Calculations on a neutral O vacancy (4-fold site) in tetragonal Sr2GaTaO6 in I4/m, No. 87 (30-atom supercell) with DFT-PBEsol yield an avg. 1NN radial relaxation around the defect (+ outward, − inward) of -0.241 angstrom and a maximum atomic displacement in the host lattice of 0.513 angstrom.
With PBE+D3(BJ), we obtain for a neutral Mo vacancy (site 1 of 4) in trigonal Mo4Se7Te in P3m1, No. 156 (48-atom supercell) an avg. 1NN radial relaxation around the defect (+ outward, − inward) of -0.080 angstrom and a maximum atomic displacement in the host lattice of 0.113 angstrom.
With DFT-PBEsol, we obtain for a neutral Fe-on-Co antisite in Fe2Co in R32 (24-atom cell) an avg. 1NN radial relaxation around the defect (+ outward, − inward) of -0.004 angstrom and a maximum atomic displacement in the host lattice of 0.007 angstrom.
With DFT (LDA), we obtain for a neutral As antisite on the Zn site in rhombohedral ZnSiPAs in R3m, No. 160 (28-atom supercell) an avg. 1NN radial relaxation around the defect (+ outward, − inward) of 0.111 angstrom and a maximum atomic displacement in the host lattice of 0.248 angstrom.
Calculations on a neutral Ba vacancy in tetragonal Ba2ZrHfO6 in P4/mmm, No. 123 (30-atom supercell) with DFT-PBE yield an avg. 1NN radial relaxation around the defect (+ outward, − inward) of 0.085 angstrom and a maximum atomic displacement in the host lattice of 0.111 angstrom.
Calculations on a neutral N vacancy (next to 4 Al and 2 Sc) in cubic ScAl3N4 in Pm-3m, No. 221 (32-atom supercell) with DFT-r2SCAN yield an avg. 1NN radial relaxation around the defect (+ outward, − inward) of 0.011 angstrom and a maximum atomic displacement in the host lattice of 0.194 angstrom.
Calculations on a neutral Sb vacancy in Pd2SbHg in Fm-3m (32-atom cell) with DFT (LDA) yield an avg. 1NN radial relaxation around the defect (+ outward, − inward) of 0.123 angstrom and a maximum atomic displacement in the host lattice of 0.209 angstrom.
With DFT-r2SCAN, we obtain for a neutral Cu antisite on the Se site in tetragonal CuZn2InSe4 in I-42m, No. 121 (32-atom supercell) an avg. 1NN radial relaxation around the defect (+ outward, − inward) of -0.023 angstrom and a maximum atomic displacement in the host lattice of 0.396 angstrom.
With DFT-PBE, we obtain for a neutral La vacancy in tetragonal LaAlSi in I4_1md, No. 109 (30-atom supercell) an avg. 1NN radial relaxation around the defect (+ outward, − inward) of -0.114 angstrom and a maximum atomic displacement in the host lattice of 0.370 angstrom.
With DFT-PBE, we obtain for a neutral Ti-on-Al antisite in gamma-TiAl in P4/mmm (32-atom cell) an avg. 1NN radial relaxation around the defect (+ outward, − inward) of -0.016 angstrom and a maximum atomic displacement in the host lattice of 0.032 angstrom.
Calculations on a neutral As antisite on the In site in tetragonal In2AsP in P-4m2, No. 115 (32-atom supercell) with DFT-PBEsol yield an avg. 1NN radial relaxation around the defect (+ outward, − inward) of -0.021 angstrom and a maximum atomic displacement in the host lattice of 0.058 angstrom.
With DFT-PBEsol, we obtain for a neutral Hf vacancy in rhombohedral Hf2CN in R-3m, No. 166 (28-atom supercell) an avg. 1NN radial relaxation around the defect (+ outward, − inward) of 0.112 angstrom and a maximum atomic displacement in the host lattice of 0.132 angstrom.
With DFT-PBE, we obtain for a neutral O vacancy (site 2 of 6) in monoclinic InGaAl2O6 in Cm, No. 8 (30-atom supercell) an avg. 1NN radial relaxation around the defect (+ outward, − inward) of -0.155 angstrom and a maximum atomic displacement in the host lattice of 0.454 angstrom.
Calculations on a neutral F vacancy (next to 2 Mn and 1 Zn) in orthorhombic MnZnF4 in Cmmm, No. 65 (24-atom supercell) with DFT-PBE yield an avg. 1NN radial relaxation around the defect (+ outward, − inward) of -0.400 angstrom and a maximum atomic displacement in the host lattice of 0.876 angstrom.
With DFT-PBE, we obtain for a neutral H vacancy (next to 1 Fe) in trigonal SrMg2FeH8 in P-3m1, No. 164 (36-atom supercell) an avg. 1NN radial relaxation around the defect (+ outward, − inward) of 0.005 angstrom and a maximum atomic displacement in the host lattice of 0.122 angstrom.
Calculations on a neutral O vacancy (site 2 of 4) in monoclinic CdZnW2O8 in P2, No. 3 (24-atom supercell) with DFT-PBE yield an avg. 1NN radial relaxation around the defect (+ outward, − inward) of -0.232 angstrom and a maximum atomic displacement in the host lattice of 0.906 angstrom.